Crystal & Symmetry & Functional & Shear modulus [GPa] & Young's modulus [GPa] \\
\hline
Hf₅Te₄ & I4/m & DFT (r2SCAN) & 37 & 98 \\
In2S3 & R-3c & r²SCAN+rVV10 & 28 & 76 \\
Hf2CoCuGe2 & P3m1 & DFT (r2SCAN) & 91 & 227 \\
CsPd₂O₃ & R3̄m & DFT (r2SCAN) & 27 & 71 \\